Simulation summary

crystal & space group & theory & remark & hole mass (harmonic mean over directions) [m_e] \\
\hline
AgZnVO4 & #82 & HISS & doubtful & 5.153 \\
In3ScO6 & #148 & DFT (r2SCAN) & - & 2.138 \\